DFT results

| Formula | Case | Method | Remark | Gibbs energy of the reactant complex relative to the separated reactants (25 °C) [kJ/mol] | Gibbs energy of the intermediate relative to the separated reactants (adduct, 25 °C) [kJ/mol] | Gibbs energy of the second transition state relative to the separated reactants (H-O forms, Si-H breaks, O-O breaks and H transfer, 25 °C) [kJ/mol] | Gibbs energy of the product complex relative to the separated reactants (25 °C) [kJ/mol] |
|---|---|---|---|---|---|---|---|
| wet-chemical Si-H bond oxidation by aqueous H$_2$O$_2$ in a SiH(SiH$_3$)F-H cluster representing silicon | 3 additional explicit water molecules, 1 M etchant, stepwise oxidation | LC-ωPBE-D3(BJ)/SMD//B3LYP-D4 | this method missed its lab check | 25.6 | 45.1 | 130.6 | -423.9 |